DFT results

DFT-r2SCAN gives substitutional Sn on the Bi site in Pt₉In₂Bi (space group No. 123) (1 in every 4 substituted) a substitution energy of -1.44 eV. PET-OMat-S (machine-learned potential) gives Co substituting for Ni in MgTiNi2Sb2 (space group I-42d) (1 in 8) a substitution energy of 0.20 eV. DFT-PBEsol predicts that W substituting for Mo in Mo2RhCo (space group P4/mmm) (1 in 16) has a substitution energy of 0.02 eV. r2SCAN+rVV10 predicts that Ni substituting for Co in YTi2Co2 (space group I4/mmm) (1 in 10) has a substitution energy of -0.35 eV.